DFT results

formula, case, method, remark, "relaxation energy (charge +1, from the geometry of charge 0) [eV]", "Huang Rhys factor (charge +1, from the geometry of charge 0)", "effective phonon energy (charge +1, along the +1/0 configuration coordinate) [meV]", "effective phonon energy (charge 0, along the +1/0 configuration coordinate) [meV]"
monoclinic HfO2, "bromine replacing oxygen, at the O site with 3 Hf neighbors (average distance 2.08 Å), spin moment 0 μB in the +1 charge state and 1 μB in the 0 charge state", DFT-HSE06, such values missed their lab check, 0.94, 24, 32, 29